At the r2SCAN+rVV10 level, neutral interstitial Sn in ZrSn2S4Se2 in P3m1 (36 atoms/cell) shows a cell spin magnetic moment of 0.003 Bohr magnetons and a max. atomic spin moment ms of 0.001 Bohr magnetons.